Computed values

At the r²SCAN level, CdPbS4Tl2 (space group P4/nbm) (remark: doubtful: the gap is so narrow that the bands may be inverted) shows an electron effective mass of 0.33 electron masses.
According to BEEF-vdW, Zr2MoSi2 (space group P4/mbm) (+5.4% shear strain between [110] and [001]) has a reflectance at 589 nm of 54.94 %, a refractive index at 589 nm of 3.663, an extinction coefficient at 589 nm of 3.283, a refractive index at 193 nm of 2.200 and an extinction coefficient at 193 nm of 2.540.
At the HSE06+D3(BJ) level, Cl5Sb (space group P21/c) (at a pressure of 2 GPa) shows a theoretical smallest direct gap of 2.954 eV and a hole mass (harmonic mean over directions) of 2.050 m_e.
According to GFN1-xTB (tight binding), AlAs3Ga3P (space group Pmm2) (under uniaxial strain of -3% in the [100] direction) has an energy relative to the unstrained cell of 5.523 meV/atom and a uniaxial stress, positive in tension of -2.695 GPa.